DFT results

crystal, symmetry, system, method, result
orthorhombic In2GeO2N2, No. 74, (001) facet, r²SCAN+rVV10, ionization energy 5.60 eV
tetragonal CaFeN, No. 131, -, DFT-r2SCAN, modulus of rigidity 60 GPa; modulus of elasticity 150 GPa